compound	symmetry	system	functional	remark	result
SiC	F4̄3m, #216	under hydrostatic tension	PBEsol	not checked against measurements	ideal hydrostatic tensile strength (first maximum of the true stress) 38.9 GPa; mean linear strain ε_eng at σ_peak 16 %
BAs	F4̄3m, #216	under hydrostatic tension	r²SCAN	not checked against measurements	ideal hydrostatic tensile strength (first maximum of the true stress) 23.8 GPa; mean linear strain ε_eng at σ_peak 16 %; ratio of theoretical strength to triaxial modulus 3B 0.057